trigonal WMoSSe3 (space group P3m1, #156), ε_[0001] = +3%, uniaxial; GLLB-SC; conduction-band effective mass: 0.75 m_0
HfTiC2O8 (space group I-4m2), at 1.5 GPa; vdW-DF-cx (remark: doubtful); conduction-band effective mass: 3.54 m_0
MoWSe4, freestanding sheet; GGA-PBEsol; conduction-band effective mass: 0.45 m_0
tetragonal Ti2HfPb3O9 (space group P4mm, #99); GGA-PBEsol; conduction-band effective mass: 0.79 m_0
sulvanite NbCu3S4, ε_[001] = +1%, uniaxial; LDA; conduction-band effective mass: 1.19 m_0
hexagonal AlGa2N3 (space group P63mc, #186); r²SCAN; conduction-band effective mass: 0.22 m_0
trigonal SnCdSTe (space group P3m1, #156); GGA-PBEsol; conduction-band effective mass: 0.38 m_0
Ga2AlBN4 (space group Cm), at 4.5 GPa; vdW-DF-cx; conduction-band effective mass: 0.29 m_0